First-principles data

Within r2SCAN+rVV10, the band of the symmetric N-H stretch of weakly hydrogen-bonded NH2 bonded to N (mixed with the N-H stretch of NH bonded to Mo and N; one mode per cell) at the reacting site after the step O-MoCl4* + N2H4 → O-MoCl3(NHNH2)* + HCl (earlier: MoCl5 binds at O-H and loses Cl as HCl) on OH-terminated α-cristobalite SiO2(101) with 4.9 single Si-OH groups per nm² (slab model with a cell area of 1.6 nm²) (remark: not checked against measurements; the product may have lower forms) is found to have an absolute IR intensity A per cell (E-field perpendicular to the surface) of 24 km/mol.